DFT results

- VO2, (100)-oriented slab, thickness ≈ 9 Å, S substituted for the outermost O: optB86b-vdW net spin moment 0.33 Bohr magnetons per atom
- orthorhombic WMn2B4(010) surface in Immm, film thickness 6.2 Å: DFT-PBE net spin moment 0.62 Bohr magnetons per atom